Q: What does r2SCAN on HSE06 geometries give for Mn on Ga's site next to interstitial Li in wurtzite GaN (P63mc) (charge +1, spin 2, about C1 symmetry, nucleus: N with 1 Li at 1.93 Å, 3 Ga at 1.95 to 1.99 Å and 1 Mn at 2.13 Å, 2.13 Å from the atom with the most spin)?
A: The ¹⁴N nuclear quadrupole coupling constant is -0.86 MHz and the atomic spin population (Voronoi partitioning) is 0.071 electrons.